Q: What does r2SCAN+rVV10 give for a surface N atom (bonded to 3 Si; 3.7 Å below the adsorbate-free surface's top heavy atom) beside intact adsorbed ZrCp(NMe2)3 on amorphous Si3N4 with 4.3 NH2 and 4.3 NH per nm² (coverage 0.86 per nm²) (remark: one small patch, and a learned potential made the glass; the surface is metastable, as it has a lower form; partly dissociated, with a bond stretched by over 18%; a bond of the surface opens)?
A: The shortest N–Si bond length is 1.73 Å and the maximum bond distance r_max(N–Si) is 1.81 Å.